First-principles data

PBEsol predicts that monoclinic scandium orthoaluminate (ScAlO3) (Cm) has a conduction-band effective mass of 0.70 mₑ.
PBE predicts that orthorhombic carbon dioxide (CO2) (Ima2) (remark: doubtful) has a conduction-band effective mass of 1.10 mₑ.
GFN1-xTB (tight binding) predicts that W2Mo2Se7Te (Pm) (+1.5% biaxial strain in the (100) plane) (remark: doubtful: it relaxed to a cell whose proportions differ from the given one's by over 8%) has a conduction-band effective mass of 1.11 mₑ.
r2SCAN predicts that trigonal ZnCdSe2 (P3m1) ((0001) biaxial strain, ε = +3.6%) has a conduction-band effective mass of 0.10 mₑ.
PBE predicts that hexagonal InGaO3 (P6_3/mmc) has a conduction-band effective mass of 0.17 mₑ.
LDA gives alpha-quartz silicon dioxide (under biaxial strain of +1% in the (0001) plane, other dimensions fixed) a conduction-band effective mass of 0.50 mₑ. Experiment gives SiO2 (amorphous) an electron mass of 0.5 m_e (film, tunnelling effective mass, thermally grown thin oxide, Fowler-Nordheim tunnelling).
GFN1-xTB (tight binding) gives trigonal PbSi4C5 (P3m1) a conduction-band effective mass of 0.98 mₑ.
r2SCAN gives tetragonal Li2Pt4BiAsO8 (P4mm) a conduction-band effective mass of 0.43 mₑ.
r2SCAN+rVV10 gives cubic Sr2HfGeO6 (Fm-3m) a conduction-band effective mass of 0.87 mₑ.
PBE gives trigonal lanthanum scandium oxide (LaScO3) (P3m1) a conduction-band effective mass of 1.04 mₑ.
LDA predicts that Mo4Se5Te3 (P3m1) has a conduction-band effective mass of 0.56 mₑ.
PBEsol gives rhombohedral Mg2Ge2N3Cl3 (R3) ((10-10) biaxial strain, ε = +3.6%) a conduction-band effective mass of 0.35 mₑ.